Computed values

Calculations on Ta on Ga's site in zinc-blende GaAs (F-43m) (charge +1, 1 unpaired electron) with r²SCAN + T-matrix (remark: not checked against measurements; the defect's scattering is probably a little low; a charged defect's resonance can depend on the cell's size; leaves out scattering by the defect's spin or reorientation; the force constants are rough; sensitive to a small gap between the defect's levels) yield a minimum resonant phonon-scattering frequency, sharp or broad, from the phase shifts δ(ω) of 1.8 THz.
With HSE06 (partly with r²SCAN force constants) + T-matrix, we obtain for a magnesium interstitial defect (Mg(i)) in cubic diamond (C) (neutral) (remark: not checked against measurements; from a small supercell, whose images affect the defect strongly) a minimum resonant phonon-scattering frequency, sharp or broad, from the phase shifts δ(ω) of 8.9 THz.
Calculations on a chlorine dopant on a carbon site (Cl(C)) in 4H-SiC (4H polytype, hexagonal (h) C site, charge -1) with HSE06 (partly with r²SCAN force constants) + T-matrix (remark: not checked against measurements; the defect's scattering is probably a little low; a charged defect's resonance can depend on the cell's size; from a small supercell, whose images affect the defect strongly) yield a minimum resonant phonon-scattering frequency, sharp or broad, from the phase shifts δ(ω) of 6.7 THz.
Calculations on an arsenic dopant on an indium site (As(In)) in zinc-blende InP (F-43m) (charge +2) with PBEsol (partly with r²SCAN force constants) + T-matrix (remark: not checked against measurements; the defect's scattering is probably a little low; a charged defect's resonance can depend on the cell's size) yield a minimum resonant phonon-scattering frequency, sharp or broad, from the phase shifts δ(ω) of 2.8 THz.
With PBEsol (partly with r²SCAN force constants) + T-matrix, we obtain for a chlorine dopant on a nitrogen site (Cl(N)) in B1 N1 (F-43m) (charge +2) (remark: not checked against measurements; the defect's scattering is probably a little low; a charged defect's resonance can depend on the cell's size; from a small supercell, whose images affect the defect strongly) a minimum resonant phonon-scattering frequency, sharp or broad, from the phase shifts δ(ω) of 12 THz.
With r²SCAN + T-matrix, we obtain for an yttrium dopant on a gallium site (Y(Ga)) in Ga1 In1 O4 Zn1 (R3m) (ordered model, neutral) (remark: not checked against measurements; the real, disordered material conducts heat much less well) a minimum resonant phonon-scattering frequency, sharp or broad, from the phase shifts δ(ω) of 2.5 THz.
With r²SCAN + T-matrix, we obtain for a fluorine dopant on a phosphorus site (F(P)) in cubic AlP (charge +2, F relaxed off the site) (remark: not checked against measurements; the defect's scattering is probably a little low; a charged defect's resonance can depend on the cell's size) a minimum resonant phonon-scattering frequency, sharp or broad, from the phase shifts δ(ω) of 6.6 THz.